RPBE on r2SCAN geometries predicts that La diffusion by exchange with a vacancy in cubic ZrN (zirconium mononitride) in Fm3̄m (substituting for Zr, as a complex with a vacant Zr site) (remark: not checked against measurements) has a solute-vacancy binding energy (positive if they attract) of 0.05 eV.
PBE0-D3(BJ) on r2SCAN+rVV10 geometries predicts that the reaction Al-O + HCl → Al-Cl + H-O of one molecule with one Al-O bond in amorphous Al3O3N (at one 1.95 Å bond picked for a low transition state, with the attacked Al bonded to 4 O and 1 N, and the leaving O to 3 Al at angles of 109° and 138° to the bond) (remark: a learned potential made the glass; the molecule falls apart with no barrier) has a calculated gap of the cell at Γ (in the product) of 5.61 eV.
GGA-PBEsol predicts that vacancy-compensated Nd-doped ZrO₂ in the antipolar Pbca structure, 6.25% Nd on cation sites, 1.56% V_O on O sites (ε_xx = ε_yy = +2% referred to the polar phase's (111) plane, this phase's own lowest-energy orientation, one SQS realization, Zr₃₀Nd₂O₆₃) (remark: not checked against measurements) has an energy relative to the polar Pca21 film of -3.2 meV per formula unit.
HISS gives an N dangling bond (backed by two Si and one Al) with Se in place of the N near the interface of Si3N4 on the polar faces of Al0.25Ga0.75N (1.1 Å into the amorphous Si3N4 from interface 1, the metal face, (0001), of Al0.25Ga0.75N against Si3N4) (remark: one site in one model; shallow levels aren't counted; the defect moves or rebonds away from this site; the carrier is trapped on other atoms nearby) a stable charge with the Fermi level at the VBM of Al0.25Ga0.75N of 2 e and a stable charge with the Fermi level at the CBM of Al0.25Ga0.75N of 0.00 e.
RPBE-D3//r2SCAN+rVV10 gives SiMe3(NHSiMe3) adsorbed on bare rutile SnO2(110) (coverage 0.78 per nm², intact) (remark: not checked against measurements; depends on the slab's thickness; at best metastable, as a reacted form is lower in r2SCAN+rVV10) an adsorption energy (negative if bound) of -1.59 eV.
RPBE predicts that N diffusion along the Σ13 (320)[001] symmetric tilt grain boundary in fcc Cu (remark: the same calculation in r2SCAN missed its lab check) has an energy of the substitutional N above the most stable state of N there of 0.39 eV and an energy of the interstitial N above the most stable state of N there of 0.00 eV.
harmonic transition-state theory on r2SCAN+rVV10//rev-vdW-DF2 gives *AlClF₂ → *AlF₂ + *Cl on Ni₂Al₃(101̄1) (Al-terminated) (remark: the same calculation in rev-vdW-DF2 missed its lab check on barriers) a log10 of the forward rate constant in s⁻¹ (200 °C) of 7.4, a log10 of the forward rate constant in s⁻¹ (300 °C) of 8.4, a log10 of the forward rate constant in s⁻¹ (400 °C) of 9.2, a log10 of the backward rate constant in s⁻¹ (300 °C, per site at unit coverages) of 10.3 and a log10 of the reaction probability per collision from the gas (300 °C) of 0.0.
binary-encounter-Bethe (BEB) theory on G0W0 levels//ωB97X-D3(BJ) predicts that gaseous Sn(tBu)(NMe2)3 (name: (tert-butyl)tris(dimethylamido)tin) (remark: not checked against measurements) has an electron energy at the peak of the ionization cross section of 71 eV.
RPBE on r2SCAN+rVV10 geometries predicts that a shorted FeCAP made of (001)-oriented Pca21 HfO₂ and W(110) electrodes (8 cation planes thick, bcc W strained to fit the film, abrupt single-domain model, polarization counted from cubic fluorite, with 1/2 O removed and 1/2 N added for each outermost cation at its top interface, at the bottom electrode) (remark: the same calculation in r2SCAN+rVV10 missed its lab check; includes any change in the interface's bonding) has a change in the electron barrier on polarization switching (pointing away from the electrode minus toward it) of -0.60 eV.
r2SCAN+rVV10 predicts that a T-phase (P42/nmc) ZrO₂ (101) film with 6 layers of metal ions and vacuum on both sides (indexed on a 3.6 × 3.6 × 5.2 Å cell, with 2 H2O taken up on each face, doped with 2 N for O and 1 O vacancy per 45 Å² cell, dopants in the outermost cation layer) (remark: not checked against measurements) has a mean change on doping in the bond vectors of cation layer 1 (counted from the face near the dopants) of 0.37 Å, a mean change on doping in the bond vectors of cation layer 2 (counted from the face near the dopants) of 0.11 Å, a mean change on doping in the bond vectors of cation layer 3 (counted from the face near the dopants) of 0.03 Å, a mean change on doping in the bond vectors of cation layer 4 (counted from the face near the dopants) of 0.01 Å, a mean change on doping in the bond vectors of cation layer 5 (counted from the face near the dopants) of 0.01 Å and a mean change on doping in the bond vectors of cation layer 6 (counted from the face near the dopants) of 0.02 Å.
RPBE on r2SCAN+rVV10 geometries predicts that single Pb atom on a suspended 1T-PtSe₂ monolayer containing a single Pt vacancy (remark: the same calculation in r2SCAN+rVV10 missed its lab check; the atom pulls one of the sheet's from its place) has an energy relative to the free atom (at the transition state for passing through) of -1.76 eV and an energy relative to an adatom on the pristine sheet (at the transition state for passing through) of -0.75 eV.
harmonic transition-state theory on r2SCAN+rVV10//rev-vdW-DF2 gives the reaction Ni(CH2CHCH2)(Cp)* → Ni(CH2CHCH)(Cp)* + H* on Al/Ni-terminated NiAl(110) precovered with 22.4 Ni per nm² (periodic surface cell of 0.94 square nanometres) (remark: the same calculation in rev-vdW-DF2 missed its lab check on clean surfaces' barriers; the surface itself rearranges; may include the slab's own magnetism; the program warned about an electronic state; an adsorbate's ring lies on the surface, and has nearly left its metal; an adsorbed state may be short-lived; the layer rearranges into a higher form than its reference, and a lower one may exist; only an estimate, as no saddle converged; may be too fast, as any rise to the separated fragments isn't counted) a log10 of the forward rate constant in s⁻¹ (200 °C) of 10.1, a log10 of the forward rate constant in s⁻¹ (300 °C) of 10.6 and a log10 of the forward rate constant in s⁻¹ (400 °C) of 10.9.
rev-vdW-DF2 on r2SCAN+rVV10 geometries predicts that one CO2 molecule in borosilicate glass with four B to 15 Si (modelled as Si30B8O72) (at one cell's bottleneck, in a ring of 8 Si, 2 B and 10 O atoms, centred 1.78 Å from the nearest atom of the undisturbed glass, closest contact C to O 2.39 Å) (remark: not checked against measurements; the glass is a bond-switching model) has a barrier to permeation (highest point of the easiest path through the glass, relative to the free gas) of 1.21 eV.
PBEsol (partly with r2SCAN force constants) + T-matrix and Boltzmann transport predicts that a Mn substitutional in diamond cubic silicon in Fd3̄m (q = +1, 2S = 2, no scattering by free electrons or holes) (remark: the same calculation in r2SCAN missed its lab check on dopants that give free carriers; leaves out scattering by the defect's spin or reorientation; from a small supercell, whose images affect the defect strongly; sensitive to a small gap between the defect's levels) has a lattice thermal conductivity at 300 K (1e17 defects/cm³) of 131 W/(m K), a lattice thermal conductivity at 300 K (1e18 defects/cm³) of 128 W/(m K), a lattice thermal conductivity at 300 K (1e19 defects/cm³) of 110 W/(m K) and a lattice thermal conductivity at 300 K (1e20 defects/cm³) of 65.7 W/(m K).
HSE06 on r2SCAN geometries predicts that an O atom (bonded to 2 Ga and 1 Zn at 1.87 to 1.96 Å) in amorphous Ga-Zn oxide (Ga:Zn = 5:1) (defect-free, quenched sample 8) (remark: such values missed their lab check; a learned potential made the glass) has a quadrupole coupling C_Q of ¹⁷O of 6.12 MHz.
r²SCAN predicts that an O atom (bonded to 3 In and 1 Ga; 3.40 Å from the defect) at interstitial H (charge +1; as a hydroxyl; nearest metals In at 2.5 Å, In at 2.7 Å, In at 2.9 Å, In at 3.2 Å and In at 3.3 Å) in amorphous InGaO_x (In/Ga = 3/1) (remark: such values missed their lab check; a learned potential made the glass) has a quadrupole coupling C_Q of ¹⁷O of 3.43 MHz and a field-gradient asymmetry η of 0.20.